Simulation summary

crystal; case; theory; remark; quadrupole coupling C_Q of ¹⁷O [MHz]
amorphous InGaZnO4; "O atom (bonded to 1 In and 3 Zn; 2.53 Å from the defect) at an O vacancy (charge +2; the missing O was bonded to 2 In, 1 Ga and 1 Zn; nearest metals In at 2.3 Å, Zn at 2.4 Å, In at 2.5 Å, Ga at 2.8 Å and Zn at 3.3 Å)"; LAK on r²SCAN geometries; "such values missed their lab check; a learned potential made the glass"; 1.90